Simulation summary

| crystal | case | theory | remark | internuclear distance of the carbon-oxygen bond [angstrom] | internuclear distance of the carbon-cobalt bond [angstrom] | carbon–copper bond distance to the surface [angstrom] | z − z(top heavy atom of the adsorbate-free surface) [angstrom] |
|---|---|---|---|---|---|---|---|
| bare Cu(111) | C atom (in C4CoO4; bonded to O and Co, and to Cu of the surface; one of 6 alike) of reacted Co2(CO)8 (split into 2 × C4CoO4 (on Cu)), coverage 1.14 per nm² | r2SCAN+rVV10 | other products may be lower | 1.16 | 1.82 | 2.11 | 2.1 |